Compound	Case	Functional	Remark	Effective U of the defect [eV]
N_O in low-density a-InGaZnO$_{4}$ (5.53 g/cm³)	at an O site originally bonded to Zn at 1.84 Å, Zn at 1.87 Å, In at 2.11 Å	HSE06	a learned potential made the glass; not checked against measurements, and a related check on crystals missed; a single hole may be bound too weakly; one site in one model; may include the glass's own relaxation	-0.03